Task: estimate the WC result for BeO (beryllium monoxide) (F4̄3m, no. 216) (-3% (001) biaxial strain).
Answer: total energy per atom referenced to zero strain 14.99 meV per atom and mean in-plane stress σ∥ (positive = tensile) -11.91 GPa

Task: estimate the BEEF-vdW result for Ba1 Cd2 Cs2 Se4 (C2/m, no. 12) (uniaxial [100] strain of +3.6%).
Answer: total energy per atom referenced to zero strain 4.813 meV per atom and uniaxial stress (+ tensile, − compressive) 1.123 GPa

Q: What does DFT (r2SCAN) give for Ga4 In2 P1 Sb5 (P3m1, no. 156) (+1.2% (112̄0) biaxial strain)?
A: The total energy per atom referenced to zero strain is 2.665 meV per atom and the mean in-plane stress σ∥ (positive = tensile) is 1.240 GPa.

Task: estimate the rigid-ion Morse (force field) result for B1 strontium monoxide (uniaxial [110] strain of +1%).
Answer: total energy per atom referenced to zero strain 0.461 meV per atom and uniaxial stress (+ tensile, − compressive) 0.870 GPa

Task: estimate the BEEF-vdW result for LiH (lithium hydride) (R3m, no. 160) (-1.5% (0001) biaxial strain).
Answer: total energy per atom referenced to zero strain 1.581 meV per atom and mean in-plane stress σ∥ (positive = tensile) -1.773 GPa

Task: estimate the BEEF-vdW result for Cu2ZnSnS4 (I-4) (-2.4% biaxial strain in the (001) plane).
Answer: total energy per atom referenced to zero strain 6.074 meV per atom and mean in-plane stress σ∥ (positive = tensile) -1.911 GPa

Q: What does r²SCAN+rVV10 give for β-Si3N4 (P63/m) (+1.5% biaxial strain in the (0001) plane, other dimensions held)?
A: The total energy per atom referenced to zero strain is 8.695 meV per atom and the mean in-plane stress σ∥ (positive = tensile) is 9.137 GPa.

Task: estimate the r²SCAN+SOC result for Cd1 S2 Sn1 (C2/m, no. 12) (+2.4% (001) biaxial strain).
Answer: total energy per atom referenced to zero strain 8.825 meV per atom and mean in-plane stress σ∥ (positive = tensile) 2.539 GPa

Q: What does DFT (PBEsol) give for rhombohedral tetraaluminium tricarbide (uniaxial [112̄0] strain of +1.2%)?
A: The total energy per atom referenced to zero strain is 1.399 meV per atom and the uniaxial stress (+ tensile, − compressive) is 3.260 GPa.

Task: estimate the SOGGA result for Ag2ZnSnTe4 (I-4) (+2.25% biaxial strain in the (001) plane).
Answer: total energy per atom referenced to zero strain 4.161 meV per atom and mean in-plane stress σ∥ (positive = tensile) 0.960 GPa

Q: What does DFT (r2SCAN) give for Au1 Cu1 I4 Rb1 Tl1 (C2, no. 5) (ε = +1% along [100], all other strain components zero)?
A: The total energy per atom referenced to zero strain is 0.279 meV per atom and the uniaxial stress (+ tensile, − compressive) is 0.222 GPa.

Q: What does PET-OMat-S+D3(BJ) (machine-learned potential) give for ordered Sc₀.₇₅In₀.₂₅N (Pmmm, no. 47) (+1.2% (010) biaxial strain)?
A: The total energy per atom referenced to zero strain is 4.049 meV per atom and the mean in-plane stress σ∥ (positive = tensile) is 4.513 GPa.